Q: What does r2SCAN give for Cl_i diffusion in zirconium diboride (No. 191) (at the highest saddle for diffusion in three dimensions, Cl next to 2 B)?
A: The ħω of Cl (softer of two modes perpendicular to the path, fixed host) is 66 meV and the energy ħω of the higher of the two Cl modes transverse to the diffusion path (frozen lattice) is 70 meV.

Task: estimate the r2SCAN result for Cl bound to the Mo vacancy in trimolybdenum silicide (No. 223) (Cl next to 6 Mo and 3 Si).
Answer: lowest of the three local vibrational mode energies of Cl (host atoms fixed) 22 meV, second-lowest of the three local vibrational mode energies of Cl (host atoms fixed) 36 meV and highest Cl vibrational frequency ħω in the rigid-lattice approximation 38 meV